Task: estimate the r2SCAN+rVV10 result for rhombohedral Br2 Ce2 Si1 (space group R-3m).
Answer: cohesive energy 4.81 eV/atom and density 4.84 g/cm³